Simulation summary

F atom loss from gas-phase ZnHF⁻ to give ZnH⁻ by ωB97M-V//ωB97X-D3(BJ) (remark: not checked against measurements) -> E_diss at 0 K 4.69 eV
MgCl2 (10-14), reaction Mg(OCH3)2* → Mg vacancy + Mg(OCH3)2(g) at a top Mg atom (originally bonded to 5 Cl), 1.56 nm² cell by ωB97M-V//r2SCAN+rVV10 (remark: not checked against measurements) -> energy to desorb the etch product 4.69 eV
O vacancy near the amorphous Al2O3/amorphous InGa3Zn2O8 interface, 2.6 Å into the amorphous InGa3Zn2O8 from interface 1, total charge 0, reaction: the O vacancy + H2 → 2 H on its cations by r2SCAN + harmonic transition-state theory (remark: one path at one site in one model; only H's modes are counted; no tunnelling; not checked against measurements) -> forward H/D kinetic isotope effect at 125 °C 3.5, forward H/D kinetic isotope effect at 400 °C 2.4, k_H/k_D for the reverse reaction at 125 °C 2.3, k_H/k_D for the reverse reaction at 400 °C 1.8
oxygen interstitial (O_i) in amorphous In-Ga oxide with In:Ga = 1:1, charge 0, as a peroxide ion, with O bonded to Ga at 1.93 Å, and O bonded to Ga at 1.87 Å, Ga at 1.91 Å by r2SCAN (remark: a learned potential made the glass) -> bond distance R_O–O 1.478 angstrom, highest harmonic wavenumber of the defect with the host atoms frozen 886 cm⁻¹, mean Bader atomic charge Q_B of the specified O atoms -0.71 e
aqueous wet-etch step in which water breaks the Si-Cl bond of the post-halogen-etch silicon model cluster SiH2(SiH3)-Cl, 3 further explicit waters, in pure water, associative path by LC-ωPBE-D3(BJ)/SMD//B3LYP-D4 (remark: this method missed its lab check; no saddle was found, so a constrained structure stands in for it) -> Gibbs free energy change at 25 °C from the separated reactants to transition state 1 (Si-O bond-forming step) 23.9 kJ mol⁻¹
AlB2-type niobium diboride (space group P6/mmm, no. 191) by LAK (remark: not checked against measurements) -> a-axis ρ₀λ figure of merit in the constant-mean-free-path approximation 6.03 ×10⁻¹⁶ Ω m², product of bulk resistivity and electron mean free path for current along c, with constant mean free path 5.87 ×10⁻¹⁶ Ω m², orientation-averaged ρ₀λ figure of merit in the constant-mean-free-path approximation 5.97 ×10⁻¹⁶ Ω m²
ordered Hf0.5Zr0.5O2 (space group Cmmm, no. 65), Ti_i center, with the pure elements as reservoirs by r2SCAN with HSE06 band edges (remark: a lower state may be missing; an unsure finite-size correction; not checked against measurements) -> formation energy (E_F = E_g/2) -2.51 eV, energetically most favorable charge state, Fermi level halfway between VBM and CBM 4 e
second transition state in the aqueous cleavage of the Zn-O bond of Zn(OH)(H2O)2-OIn(OH)2(H2O) (a cluster model of an oxide of In, Ga, Zn or Sn, such as IGZO or ITO) by HCl, 3 further explicit waters, etchant at 1 mol/L, its parts already together, a path on which the metal first binds the new group; at this point: Zn-O breaks by B3LYP-D4/C-PCM -> d(Zn–O) for the bond to the leaving group 2.914 angstrom, imag. freq. (abs. value) 82 cm⁻¹
dissociation of gas-phase NbO2⁺ into NbO⁺ and O by ωB97M-V//ωB97X-D3(BJ) (remark: not checked against measurements; unsure, as CCSD(T) disagrees) -> E_diss at 0 K 5.60 eV
gaseous ReS⁺, quintet, cation of: rhenium monosulfide by ωB97X-D3(BJ) -> Re Hirshfeld charge 0.85 e, S Hirshfeld charge 0.15 e, Hirshfeld spin density on Re 4.05, Hirshfeld spin density on S -0.05
amorphous Al2O3 with an amorphous HfO2 overlayer, O atom (bonded to 2 Al at 1.85 to 2.04 Å and 1 Hf at 2.19 Å; 2.3 Å from the defect's centre; 1.2 Å into the amorphous Al2O3 from the interface) at an O vacancy (charge +2; 0.5 Å into the amorphous Al2O3 from the interface) in a stack by PBEsol ΔSCF on HSE06 geometries (remark: atoms' shifts narrowly missed their lab check; one small model of the interface; includes a wider rearrangement of the stack) -> defect-induced shift in the O 1s binding energy of the same atom 1.37 eV, initial-state O 1s binding energy shift relative to the same atom in the defect-free structure 1.38 eV, final-state contribution to the O 1s core-level shift relative to the same atom without the defect -0.01 eV
transition state of the gas-phase reaction HfCpCl3 + SiF(OSiH3)3 → HfCpCl2F + SiCl(OSiH3)3, singlet path; second reactant: a molecular model of a fluoride; surface modeled: silica by ωB97X-D3(BJ) (remark: another of the model's groups binds in the highest saddle, which may lie too low) -> breaking Hf–Cl bond length 2.67 angstrom, Mayer bond order (MBO) of the Hf–Cl bond being broken 0.48, breaking Si–F bond length 1.74 angstrom, Mayer bond order (MBO) of the Si–F bond being broken 0.78, interatomic distance R(Hf-F) of the incipient bond 2.23 angstrom, Mayer bond order (MBO) of the Hf–F bond being formed 0.35